compound; space group; method; enthalpy of formation [eV atom⁻¹]
monoclinic Ba2CdCl6; P21/c; r2SCAN+rVV10; -2.48
orthorhombic RbTeF5; Pnma; r2SCAN meta-GGA; -2.58
Li2BaAs2; I4/mmm; r2SCAN meta-GGA; -1.03
trigonal Ba3Sc2NpO9; P-3m1; r2SCAN meta-GGA; -3.48
tetragonal AgCu2SbSe4; I-42m; r2SCAN meta-GGA; -0.21
BaAu3In2; Cmcm; r2SCAN meta-GGA; -0.57
trigonal Rb3NaCo2Cl8; P-3m1; r2SCAN+U+rVV10; -1.71
tetragonal ScNi4Si2; P42/mnm; r2SCAN meta-GGA; -0.66
monoclinic Y3ZnTe; C2/m; r2SCAN+rVV10; -0.76
rhombohedral Ca3Ni8Pd; R-3m; r2SCAN meta-GGA; -0.19
monoclinic LiMn(SO4)(OH); P21/c; r2SCAN+U; -1.87
orthorhombic LiBiZnO4; Imma; r2SCAN meta-GGA; -1.39
triclinic C20H18Br2O4; P-1; r2SCAN+rVV10; -0.19
tetragonal FePt15Zn4; P4/mmm; r2SCAN meta-GGA; -0.36
monoclinic Pt3CuZn; C2/c; r2SCAN meta-GGA; -0.31
rhombohedral Hf4RhIr2; R-3m; r2SCAN meta-GGA; -0.88